Calculated properties

MgFeAu (Amm2) (at a pressure of 5 GPa) was studied in DFT-PBEsol, where its density of states at the Fermi level equals 0.785 states/eV per atom, its spin polarisation near the Fermi level equals -60.88 % and its largest spin moment on one atom equals 2.659 μB.